r2SCAN+rVV10 predicts that a parallel bilayer of GaS with its upper layer shifted 1/6 of the cell's long diagonal from AbbA AbbA stacking (at +4% biaxial strain, sites lettered from the bottom, anions in capitals, AbbA BccB is at 1/3) (remark: not checked against measurements) has an energy relative to AbbA BccB stacking of 48.87 meV per unit cell, an interlayer spacing between the facing atomic planes of 3.535 Å and an electrostatic potential step (vacuum above minus below) of 1.0 mV.
HSE06-D3(BJ) on r2SCAN+rVV10 geometries gives a parallel bilayer of GaSe-type AlSe on GaSe in AbbA AbbA stacking (sites lettered from the bottom, anions in capitals, strained to a common lattice) (remark: not checked against measurements; sensitive to the layer spacing, which this method didn't relax) an energy relative to AbbA BccB stacking of 97.90 meV per unit cell.
DFT (LDA) predicts that a bilayer of GaSe-type Ga2SSe (S-Ga-Ga-Se from the bottom) midway between AbbA BccB and AbbA CaaC stacking (sites lettered from the bottom, anions in capitals) (remark: not checked against measurements) has an energy relative to AbbA BccB stacking of 15.62 meV per unit cell, an interlayer spacing between the facing atomic planes of 3.193 Å and an electrostatic potential step (vacuum above minus below) of 420.6 mV.